Simulation summary

Crystal  Case  Theory  Remark  Result
the reaction CH3C(CH2)CH2* → tmm* + H* on Ru(10-11)  tmm: trimethylenemethane  r²SCAN+rVV10//rev-vdW-DF2  the same calculation in rev-vdW-DF2 missed its lab check  activation barrier relative to the adsorbed reactant 0.47 eV
*SiHN(CH$_{3}$)$_{2}$ → *SiN(CH$_{3}$)$_{2}$ + *H over Mo(111)  -  rev-vdW-DF2  this method missed its lab check  activation barrier relative to the adsorbed reactant 0.17 eV
*HN(CH$_{3}$)$_{2}$ → *N(CH$_{3}$)$_{2}$ + *H over Ir(111)  -  rev-vdW-DF2  this method missed its lab check  activation barrier relative to the adsorbed reactant 1.09 eV; transition-state energy relative to the gas-phase reactant -0.47 eV
*CH$_{3}$CH → *CH$_{2}$CH + *H over Rh(111)  -  RPBE//rev-vdW-DF2  -  activation barrier relative to the adsorbed reactant 0.67 eV